First-principles data

Formula  Space group  Method  min. pitch of two adjacent waveguides operating at 532 nm [nm]
ZrTaONS₂  P2₁  MPB, on r²SCAN with the gap of HSE06  431
Ga2MoN4  R-3  MPB, on r²SCAN with the gap of HSE06  576
ZrOSe  P2₁3  MPB, on r²SCAN with the gap of HSE06  474
Pb4Hf3TiO12  Pc  MPB, on r²SCAN with the gap of HSE06  653